crystal; space group; case; method; remark; result; measured
CsNaBi2Ti4O12; Amm2, no. 38; -0.5% biaxial strain parallel to (001); PBEsol; -; volume 14 Å³/atom; -
SrEu4Ag5; P4/mmm, no. 123; -; r2SCAN; -; net spin moment 3.0 μB per atom; -
Pd3Si4; C2/m, no. 12; -; r2SCAN; -; electronic density of states near the Fermi level (within about 0.2 eV) 0.316 states/eV per atom; -
Au5Zn; P-62m, no. 189; under uniaxial strain of -0.5% in the [0001] direction; r2SCAN; -; volume 17 Å³/atom; -
La3MnAlS7; P63; spins ferromagnetic; r2SCAN; -; maximum atom-resolved spin moment 4.351 Bohr magnetons; -
FeCoIn; P3m1; -; LDA; -; "electronic density of states near the Fermi level (within about 0.2 eV) 0.929 states/eV per atom; spin polarization near EF -36.34 %; maximum atom-resolved spin moment 2.624 Bohr magnetons; MCA energy (positive for easy-axis anisotropy) 0.037 meV/atom; MAE density (easy axis if positive) 0.439 MJ/m³; orbital magnetic moment μL of the most magnetic species 0.083 Bohr magnetons"; -
MoMnF5; C2/c, no. 15; -; PBEsol; -; electron effective mass 1.58 m_e; -
SiGe5N8; Pm; -; MACE-MPA-0 (machine-learned potential); -; volume 12 Å³/atom; -
Pt2In; P63/mmc; at 5 GPa; PET-OMat-S (machine-learned potential); -; volume 17 Å³/atom; -
Mg2ZnSnSe4; Pmm2, no. 25; -; MACE-MPA-0 (machine-learned potential); -; lowest q = 0 optical phonon frequency ν_opt (minus sign if imaginary) -63.45 cm^-1; -
CaZrO3; Amm2, no. 38; keeping the PbZrO3 lattice; TASK; -; "strong-absorption edge at α = 10 × 10⁴ cm⁻¹ 5.931 eV; optical reflectance for 589 nm light 9.526 %; refractive index at a wavelength of 589 nm 1.893; Im(ñ) at 589 nm 0.000; refractive index at a wavelength of 193 nm 2.697; Im(ñ) at 193 nm 0.443"; unstrained CaZrO3 (orthorhombic perovskite, Pnma): refractive index 2.05 (at 589 nm, least principal value)
AuInGeS4; I-4, no. 82; -; PET-OMAD-S+D3(BJ) (machine-learned potential); -; "shear modulus (VRH average) 13.77 GPa; aggregate Young's modulus Y (VRH) 37.23 GPa; elastic constant C11 56.10 GPa; elastic constant C12 27.04 GPa; elastic constant C13 38.80 GPa; elastic constant C33 61.96 GPa"; -
RhSeSO8; Cm, no. 8; -; SCAN+rVV10; -; net spin moment 0.1 μB per atom; -
BaFe2Si; P63/mmc, no. 194; -; HISS; doubtful: the cell isn't fully relaxed; net spin moment 1.4 μB per atom; -
CdZn; Pm-3m, no. 221; -; r2SCAN; -; electronic density of states near the Fermi level (within about 0.2 eV) 0.361 states/eV per atom; -
Hf5SSe9; P3m1; -; r2SCAN+D3(BJ); -; bulk modulus B 35 GPa; -
V2Mn4GeSi; I4mm, no. 107; -; r2SCAN; doubtful; "electronic density of states near the Fermi level (within about 0.4 eV) 0.586 states/eV per atom; spin polarization near EF -87.99 %; maximum atom-resolved spin moment 1.116 Bohr magnetons; E_rel (reference: P4/mmm ordering, 100% unlike pairs) 104.8 meV/atom"; -
In2Al5P3As4; R3m, no. 160; -; GFN1-xTB (tight binding); -; volume 23 Å³/atom; -
Föppl-structure LiO; -; under uniaxial strain of -1.5% in the [1-100] direction; HSE06; -; electron effective mass 0.83 m_e; -
W2Re3S6Se4; Cm, no. 8; at 4 GPa; LAK; -; electronic density of states near the Fermi level (within about 0.4 eV) 0.277 states/eV per atom; -
AgNCO; Cm, no. 8; -; r2SCAN; doubtful: it includes the strain energy of another functional's geometry; ΔHf -0.3 eV per atom; -
Ag5Si; Amm2; +2% uniaxial strain along [100]; r2SCAN; -; volume 17 Å³/atom; -
Pt16ZrBi; C2/m, no. 12; -; r2SCAN; -; ΔHf -0.3 eV per atom; -
TaSb; P213, no. 198; -; HSE06; -; "electronic density of states near the Fermi level (within about 0.2 eV) 0.548 states/eV per atom; shear modulus (VRH average) 73.22 GPa; aggregate Young's modulus Y (VRH) 190.9 GPa; elastic constant C11 262.5 GPa; elastic constant C12 112.2 GPa; elastic constant C44 71.93 GPa"; -